Computed values

With DFT-LDA, we obtain for Pt2Al3 (P-3m1) (at 5 GPa) a density of states within about 0.2 eV of the Fermi energy of 0.173 states/eV per atom.